{"compound": "InZn", "space_group": "I41/amd", "system": "on the lattice of InSn", "method": "hybrid DFT (HSE06)", "calculated band gap [eV]": 0.0}
{"compound": "orthorhombic HgP2", "space_group": "Pna2_1, orthorhombic", "system": "uniaxial [001] strain of +1.5%", "method": "DD-PBE0+SOC", "calculated band gap [eV]": 1.6}